SnSSe [P6_3mc, No. 186], Sn-site Ga (Ga_Sn), substitution level 1/8 / r²SCAN+rVV10 / substitution energy: 0.7 eV
TaS2 [R-3m, No. 166], Ta-site In (In_Ta), substitution level 1/8 / DFT-LDA (remark: doubtful: it includes the strain energy of another functional's geometry) / substitution energy: 3.2 eV
Mo4W2C5Si [P3m1, No. 156], Si-site Ga (Ga_Si), substitution level 1/4 / GGA-PBEsol / substitution energy: 0.2 eV
GaIr3Y2 [R-3m, No. 166], Ga-site Ge (Ge_Ga), substitution level 1/4 / GGA-PBEsol / substitution energy: -0.1 eV
NiAs-type PtSn [P63/mmc], Ir substituting for Pt, 1 in 16 / HSE / substitution energy: 0.6 eV
Sr2Ir3Rh [R-3m], Eu substituting for Sr, 1 in 8 / HSE / substitution energy: -0.6 eV
PbCdSe2 [R3m], P substituting for Se (3-fold site), 1 in 14 / HSE (remark: doubtful: it includes the strain energy of another functional's geometry) / substitution energy: 2.5 eV
wolframite-type WMgO4 [P2/c, No. 13], Mg-site Sc (Sc_Mg), substitution level 1/4 / GGA-PBEsol / substitution energy: -1.0 eV
BaSnO3 [Imma], Sr substituting for Ba, 1 in 6 / PET-OMat-S (machine-learned potential) (remark: doubtful) / substitution energy: 0.0 eV
B4P2AsSb [P-4m2, No. 115], As-site Te (Te_As), substitution level 1/8 / TM (remark: doubtful: it includes the strain energy of another functional's geometry) / substitution energy: 2.2 eV
Al2MnTi [P4/mmm, No. 123], Mn-site Cu (Cu_Mn), substitution level 1/8 / HSE (remark: doubtful: the cells may be in different spin or electronic states, so their differences needn't come from the stated change) / substitution energy: 0.0 eV
ordered PtS0.75Te1.25 [P3m1, No. 156], Te-site Br (Br_Te) (site 2 of 5), substitution level 1/20 / SCAN+rVV10 / substitution energy: 0.7 eV
half-Heusler CoNbGe, Nb-site Zr (Zr_Nb), substitution level 1/8 / HSE (remark: doubtful: it includes the strain energy of another functional's geometry) / substitution energy: 0.4 eV
WNbTa2Se8 [Pmm2, No. 25], Se-site N (N_Se) (next to 1 Ta and 2 W), substitution level 1/16 / HSE (remark: doubtful: it includes the strain energy of another functional's geometry) / substitution energy: 1.3 eV
SnNi7 [Fm-3m, No. 225], Ni-site Mn (Mn_Ni) (next to 12 Ni), substitution level 1/28 / DFT-LDA (remark: doubtful: it includes the strain energy of another functional's geometry) / substitution energy: -0.3 eV
InGaN2 [Cm], Zn substituting for In (site 2 of 4), 1 in 8 / r²SCAN+D3(BJ) / substitution energy: 1.3 eV
GaTi2C MAX phase [P6_3/mmc, No. 194], Ti-site W (W_Ti), substitution level 1/16 / r²SCAN-L (remark: doubtful: it includes the strain energy of another functional's geometry) / substitution energy: 0.9 eV
Al6Cu3Ni2Pt [P4mm, No. 99], Ni-site Pd (Pd_Ni) (site 1 of 2), substitution level 1/8 / GGA-PBEsol / substitution energy: -0.3 eV
Nb2SrBa3O9 [P-3m1, No. 164], Nb-site Hf (Hf_Nb), substitution level 1/4 / DFT-LDA (remark: doubtful: it includes the strain energy of another functional's geometry) / substitution energy: 0.7 eV
Ag2CdGeS4 [Pna21], Sn substituting for Ge, 1 in 4 / HSE / substitution energy: 0.0 eV
In3CuNi [P3m1, No. 156], In-site Zn (Zn_In) (next to 3 Cu, 6 In and 2 Ni), substitution level 1/18 / HSE / substitution energy: -0.1 eV
Al3In3P5Sb [P3m1, No. 156], Al-site Pb (Pb_Al) (site 2 of 3), substitution level 1/12 / HSE (remark: doubtful: it includes the strain energy of another functional's geometry) / substitution energy: 1.9 eV
AuNaO2 [Cmcm, No. 63], Au-site Mg (Mg_Au), substitution level 1/8 / HSE (remark: doubtful: it includes the strain energy of another functional's geometry) / substitution energy: -3.2 eV
Sn3Bi2As6 [Cm, No. 8], Sn-site Al (Al_Sn) (site 3 of 3), substitution level 1/9 / HSE (remark: doubtful: it includes the strain energy of another functional's geometry) / substitution energy: -0.1 eV
ZrSiO4 [I4_1/amd, No. 141], Si-site Ge (Ge_Si), substitution level 1/6 / GGA-PBEsol / substitution energy: 3.8 eV
ordered BaGa1.5Al0.5 [Fmmm, No. 69], Ba-site La (La_Ba) (next to 4 Al and 8 Ga), substitution level 1/8 / GGA-PBEsol / substitution energy: -0.3 eV
ScHfPd6 [P4/mmm], Co substituting for Pd (next to 8 Pd and 4 Sc), 1 in 24 / GGA-PBEsol (remark: doubtful) / substitution energy: 1.7 eV
AlLa [Cmcm, No. 63], Al-site Ga (Ga_Al) (10-fold site), substitution level 1/16 / HSE / substitution energy: -0.4 eV
GaBNP, Ga-site Zn (Zn_Ga) in a sheet, substitution level 1/8 / PET-OMat-S+D3(BJ) (machine-learned potential) / substitution energy: 0.7 eV
Zr3Pt2AuAl3 [P31m], Ni substituting for Pt, 1 in 6 / MACE-MPA-0 (machine-learned potential) (remark: doubtful: it relaxed to a cell whose proportions differ from the given one's by over 8%) / substitution energy: 1.3 eV
AuCoIr2La6 [R3, No. 146], Ir-site Pt (Pt_Ir) (next to 1 Co and 6 La), substitution level 1/6 / HSE (remark: doubtful: it includes the strain energy of another functional's geometry) / substitution energy: -0.7 eV
double perovskite La2MgGeO6, Mg-site Fe (Fe_Mg), substitution level 1/4 / r²SCAN+rVV10 / substitution energy: 3.8 eV